Simulation summary

HSE06 + one-dimensional multiphonon theory gives a Ni atom occupying a Si lattice site in sinoite (Si2N2O) (net spin 3 μB at charge -1 and 2 μB at charge -2) (remark: other routes probably dominate; such values missed their lab check badly, and real capture can be far faster) a hole capture cross section by direct multiphonon emission at room temperature for the defect in charge state -2 of 3.6e-24 cm², a hole capture cross section by direct multiphonon emission at 150 K for the defect in charge state -2 of 1.5e-24 cm², a hole capture cross section by direct multiphonon emission at 450 K for the defect in charge state -2 of 1.9e-23 cm², a direct multiphonon hole capture coefficient at room temperature for the defect in charge state -2 of 2.7e-17 cm³/s and a thermal activation energy of σp near 300 K, hole capture by the defect in charge state -2 of 0.07 eV.
PBE0-D3(BJ)/SMD//B3LYP-D4 gives the water-only wet etch step on an oxidized Sn nitride surface (cluster Sn(OH)3-NHSn(OH)3, Sn-N bond hydrolyzed) (3 further explicit waters, in pure water, hydrolysis) (remark: this method missed its lab check; includes the metal's uptake of water; the metal may hold too few waters; forms with a further bridge, which can be much lower, were left out) a relative Gibbs energy of the pre-reactive complex (25 °C, separated reactants as zero) of -90.8 kJ mol⁻¹ and a G(product complex) − G(separated reactants) at 25 °C of -98.5 kJ mol⁻¹.
HSE06 hybrid DFT gives an As vacancy with added Cl near the interface of Al2O3 on cation-terminated In0.5Ga0.5As(001) (2.0 Å into the In0.5Ga0.5As from interface 1, the upper cation-terminated (001) face of In0.5Ga0.5As against Al2O3) (remark: one site in one model) a net spin moment of the cell at charge +1 of 1 μ_B, a shortest bond length of the Cl atom, to Ga, charge state +1 of 2.433 Å, a net atomic charge on the Cl atom from IAO population analysis, charge state +1 of -0.19 e and a peak single-atom spin from Hirshfeld population analysis, on In, in the +1 charge state of 0.37 μ_B.
r²SCAN ΔSCF on r²SCAN+rVV10 geometries gives a C atom (in C2H5O; bonded to 3 H and C) of the adsorbed product of the step OH* + EtOH → OEt* + H2O on (0001) face of wurtzite-structure ZnO after hydroxylation, carrying 5.6 OH bridges per nm² (coverage 0.92 per nm²) (remark: not checked against measurements; the slab has an unscreened polarization field; the product may have lower forms) a carbon 1s core-level binding-energy shift relative to C bonded to 3 H and C in ethanol vapour of -1.90 eV, an initial-state part of the C 1s shift (relative to C bonded to 3 H and C in gaseous EtOH) of -0.43 eV and a final-state (screening) part of the C 1s shift (relative to C bonded to 3 H and C in gaseous EtOH) of -1.47 eV.
RPBE on r²SCAN geometries predicts that a Si atom occupying a C lattice site in cubic NbC in #225 (remark: not checked against measurements; the ideal crystal is unstable in this method) has a defect formation energy of dissolved Si, carbon chemical potential from diamond, Si from its bulk of 3.09 eV.
ωB97M-V/SMD//B3LYP-D4 predicts that Zr–O bond cleavage in ZrF3-OZr(OH)3 (a cluster model of ZrO2) by H2O2 in aqueous solution with the reagent's O–O bond left intact (3 further explicit waters, etchant at 1 mol/L, a path on which the metal first binds the new group) (remark: this method missed its lab check; the metal has fewer neighbors than in many solids, so may react far more easily than its film; the metal may hold too few waters; ωB97M-V's barriers on metals are below measured ones; forms with a further bridge, which can be much lower, were left out) has a ΔE‡_elec(gas) contribution to ΔG‡ (25 °C) of 64.4 kJ mol⁻¹, a continuum solvation term of the activation Gibbs energy ΔG‡ at 25 °C of -14.6 kJ mol⁻¹, a ZPE correction to the activation free energy at 25 °C of 2.4 kJ mol⁻¹, a thermal enthalpy correction to ΔG‡ (excluding ZPE) at 25 °C of -4.6 kJ mol⁻¹ and an entropic component of the activation free energy (−TΔS, 25 °C) of 8.4 kJ mol⁻¹.
HSE06 ΔSCF on r²SCAN+rVV10 geometries gives a surface O atom (bonded to O and 3 Hf; 2.2 Å below the adsorbate-free surface's top heavy atom) beside reacted F2 (split into 2 × F (on Hf)) on hydroxylated monoclinic HfO2(001) surface (7.6 bridging OH/nm²) (coverage 0.95 per nm²) (remark: its lab check passed, but had no case like this; other products may be lower; less sure, as electrons probably drifted into a level that the hole pulls down) an O 1s binding energy (referenced to the vacuum level of the adsorbate-free surface, calibrated to one measured line) of 537.66 eV and an O 1s binding energy shift relative to the substrate peak of 2.35 eV.
r²SCAN ΔSCF on r²SCAN+rVV10 geometries gives an F atom (bonded to 3 La of the surface) of reacted ClF3 (split into ClF (on La) and 2 × F (on La)) on hexagonal La2O3 with a bare (0001) surface (coverage 0.83 per nm²) (remark: its lab check passed, but had no case like this; other products may be lower; a little less sure, as it converged slowly) a F 1s binding energy (referenced to the vacuum level of the adsorbate-free surface, calibrated to one measured line) of 688.11 eV.
HSE06 hybrid DFT gives an Os atom occupying a Zr lattice site in m-ZrO2 (charge -1, spin 1/2, about C1 symmetry, nucleus: Zr with 7 O at 2.04 to 2.29 Å, 3.34 Å from the atom with the most spin) (remark: hardly checked against measurements for such a metal; the isotropic part is numerically unsure by about 3 MHz; the isotropic part lacks core polarization) a ⁹¹Zr Fermi contact term A_iso of -9.78 MHz.
ωB97M-V/SMD//B3LYP-D4 with no outer waters and a literature proton hydration energy predicts that the aqueous half-reaction [VOF3(OH)(H2O)]⁻ + e⁻ ⇌ [VOF3(OH)]²⁻ + H2O (remark: this method missed its lab check; the method's mean absolute error on like measurements is 0.49 V) has a standard electrode potential vs SHE of 0.69 V.
r²SCAN+rVV10 gives polar orthorhombic (Pca21) HfO2 with Mg on 3.12% of the cation sites and compensating vacancies on 1.56% of the O sites (clamped to the polar phase's (001) plane at +2% biaxial strain, in its own lowest orientation, one quasi-random Hf31MgO63 cell) a cell volume per cation of 33.80 Å³ and an average biaxial film stress σf (compressive negative) of 5.9 GPa.
HSE06-D3(BJ)//r²SCAN+rVV10 gives the reaction Ga* + 3 F* + 2 Si(CH3)3(OCH3)(g) → Ga vacancy + GaF(OCH3)2(g) + 2 SiF(CH3)3(g) at a top Ga atom (originally bonded to 6 F) on GaF3(01-12) (6-fold coordinated site) (2.01 nm² cell) (remark: r2SCAN+rVV10 missed its lab check on which materials etch) a ΔE_rxn per atom removed (overall reaction) of 3.55 eV.
rev-vdW-DF2 predicts that the reaction AlH2(dmap)* → AlH(dmap)* + H* on Al-terminated Ni2Al3(10-11) (dmap: 1-dimethylamino-2-propoxide) (remark: this method puts whole depositions too far uphill) has a reaction energy with each species adsorbed separately of 0.13 eV.
optB88-vdW on rev-vdW-DF2 geometries gives an ordered monolayer of the thiol C11H24OS (R-SH → RS* + ½ H2, R = 11-hydroxyundecyl) on clean Ta(110) (4.35 molecules per nm², 1 per cell) (remark: not checked against measurements) an average reaction energy per adsorbate (uncoated surface and gas as reference, negative = favourable) of -3.94 eV.
r2SCAN meta-GGA predicts that a Ga atom (bonded to 5 O; 3.81 Å from the defect) at interstitial H (charge -1; as a hydroxyl; nearest metals Ga at 2.5 Å, Zn at 2.5 Å, Ga at 2.5 Å, Ga at 2.7 Å and Ga at 2.8 Å) in amorphous Ga-Zn oxide (Ga:Zn = 2:1) (remark: such values missed their lab check; a learned potential made the glass; metals trap two of the electrons; the sign means little, as η is near 1) has a quadrupole interaction constant C_Q of the ⁷¹Ga nucleus of 17.9 MHz and an EFG tensor asymmetry of 0.99.
r²SCAN ΔSCF predicts that a Ga atom (neighbours O at 1.83, 1.85 and 1.90 Å; H at 1.58 Å; nearest metal Ga at 3.01 Å; 1.58 Å from the defect) at an O vacancy holding two H (charge 0; as two H on metals; the missing O was bonded to 2 In and 2 Ga; nearest metals Ga at 2.0 Å, Ga at 2.0 Å, In at 2.6 Å, In at 2.6 Å and Ga at 3.5 Å) in amorphous oxide of In and Ga in the atomic ratio 2:1 (remark: not checked against measurements; a learned potential made the glass) has a gallium 2p core-level binding energy minus its mean value in the film without defects of 0.25 eV.